Calculated properties

cluster of 4 Ni atoms on Al(111) | r2SCAN+rVV10 (remark: this method missed its lab check; reactions weren't searched for, so a lower one may exist) | energy of a form that breaks surface bonds, relative to the lowest intact form -2.75 eV
brookite TiO2 with 6 Ge for Ti in 8 formula units, one quasi-random cell, stress-free | r2SCAN+rVV10 (remark: this method missed its lab check; these methods wrongly put other TiO2 phases below rutile; the brookite cell's phonons weren't tested) | energy relative to the rutile phase 121.2 meV per formula unit
amorphous Al<sub>2</sub>O<sub>3</sub> with 7.2 OH/nm², reaction WF6 → WF5* + F* at a full inhibitor layer of acetic acid (bound by AcOH + OH* → C2H3O2* + H2O; 5.4 per nm²), less one molecule per cell,, 1.11 nm² supercell, gas pressure 10 Pa | transition-state theory on optB88-vdW//r2SCAN+rVV10 (remark: not checked against measurements; a higher saddle may lie on the way; a product has no bond to the surface, and might desorb; a surface atom is drawn up, over an unknown barrier; from a constrained structure, not a true saddle; one patch of a glass that a learned potential made; the reference layer relaxed to a lower form; the slab has a lower form; the top may be a constrained point on the way into the layer; with estimated vibrations) | log10 of the net rate per site in s⁻¹, ignoring competing reactions (250 °C) -20.9 | log10 of the net rate per site in s⁻¹, ignoring competing reactions (400 °C) -16.4 | log10 of the net rate per site in s⁻¹, ignoring competing reactions (550 °C) -13.7
amorphous In-Ga-Zn oxide (In:Ga:Zn = 5:1:6), O atom (bonded to 2 In and 2 Zn; 3.67 Å from the defect) at interstitial H (charge -1; as a hydroxyl; nearest metals Zn at 2.1 Å, In at 2.4 Å, Zn at 2.5 Å, Zn at 2.6 Å and Zn at 2.9 Å) | LAK on r2SCAN geometries (remark: such values missed their lab check; a learned potential made the glass; the structure isn't a minimum in HSE06; it may ionize in a larger cell; metals trap two of the electrons, and in HSE06 such forms are almost never as stable as charge +1; includes a lasting rearrangement of the glass) | quadrupole coupling C_Q of ¹⁷O 2.09 MHz
β-Si3N4(0001) with 6.0 NH2 and 6.0 NH per nm², band of the wag of NH2 bonded to two Si (one mode per cell) at the reacting site after the step N-MoF5* + N2H4 → N-MoF4(NHNH2)* + HF (earlier: MoF6 binds at N-H and loses F as HF; one surface proton had also moved), 1.5 nm² cell | GGA-PBEsol (remark: such values missed their lab check in r2SCAN+rVV10; the product may have lower forms) | harmonic wavenumber 1228 cm-1
the gas-phase reaction Hf(CH3)2Cp2 + cyclo[NHSiH2NHSiH2] → Hf(NHSiH2NHSiH2(cyclo[CHCHCHCHCH]))(CH3)2Cp, second reactant: a molecular model of a silazane ring of two Si; surface modeled: silicon nitride | transition-state theory with Eckart tunneling on PBE0-D3(BJ)//ωB97X-D3(BJ) (remark: not checked against measurements; another of the model's groups binds in the highest saddle, which may lie too low; a structure keeps a stray imaginary mode; part of the path wasn't followed, so the barrier may be higher) | log10 of the rate constant in cm³ molecule⁻¹ s⁻¹ (100 °C, high-pressure limit) -27.2 | log10 of the rate constant in cm³ molecule⁻¹ s⁻¹ (200 °C, high-pressure limit) -24.9 | log10 of the rate constant in cm³ molecule⁻¹ s⁻¹ (300 °C, high-pressure limit) -23.4 | log10 of the rate constant in cm³ molecule⁻¹ s⁻¹ (400 °C, high-pressure limit) -22.3
dissociation of adsorbed Al(N(CH<sub>3</sub>)<sub>2</sub>)2Br into adsorbed Al(N(CH<sub>3</sub>)<sub>2</sub>)Br and N(CH<sub>3</sub>)<sub>2</sub> on Al/Sc-terminated Al<sub>3</sub>Sc(111) | rev-vdW-DF2 (remark: this method missed its lab check) | activation barrier from the adsorbed reactant 0.64 eV | energy of the transition state relative to the gas-phase reactant -1.51 eV
In-Ga-Zn oxide (amorphous, 2:3:1 metal atomic ratio), O atom (bonded to 4 In; 2.88 Å from the defect) at an O vacancy holding one H (charge +1; as H on metal; the missing O was bonded to 2 In, 1 Ga and 1 Zn; nearest metals Ga at 1.8 Å, In at 2.1 Å, Zn at 2.5 Å, In at 2.5 Å and In at 3.6 Å) | LAK on r2SCAN geometries (remark: such values missed their lab check; a learned potential made the glass) | quadrupole coupling C_Q of ¹⁷O -2.11 MHz
low-density amorphous InGaZnO<sub>4</sub> (5.53 g/cm³), O atom (bonded to 2 In and 2 Zn at 1.97 to 2.21 Å), pristine structure from quench run 3 | HSE06 on r2SCAN geometries (remark: such values missed their lab check; a learned potential made the glass) | quadrupole coupling C_Q of ¹⁷O -1.45 MHz
SrCp2 adsorbed on bare Cu(111), molecular adsorbate, areal density 1.14 nm⁻² | vdW-DF2 | shortest bond from adsorbate Sr to surface Cu 3.32 Å
3C-SiC (F-43m, #216), Ni substitutional on C, neutral, defect concentration 1 × 10²⁰ cm⁻³ | HSE06 (partly with r2SCAN force constants) + T-matrix and Boltzmann transport (remark: the same calculation in r2SCAN missed its lab check; may not be converged in the phonon mesh; from a small supercell, whose images affect the defect strongly) | lattice thermal conductivity at 300 K (free paths limited by boundaries to 20 nm) 26.6 W/(m K) | lattice thermal conductivity at 300 K (free paths limited by boundaries to 100 nm) 50.2 W/(m K) | lattice thermal conductivity at 300 K (free paths limited by boundaries to 1000 nm) 70.2 W/(m K)
BCl<sub>3</sub> adsorbed on the clean Pd(111) surface, molecular adsorbate, areal density 0.95 nm⁻² | r2SCAN+rVV10 | net Bader charge on the adsorbate -0.17 e | work function change on adsorption -0.04 eV